| Compound | System | Functional | Remark | Transition level above valence band of amorphous In2O3 (+2/+1) [eV] |
|---|---|---|---|---|
| aluminum on the indium site near the interface of a-HfO2 on a-In2O3 | depth in a-In2O3 = 3.0 Å, relative to interface 1 | r2SCAN meta-GGA | one site in one model; one charge is only metastable; the glass itself may hold the carrier; the same calculation in HSE06 missed its lab check | 1.14 |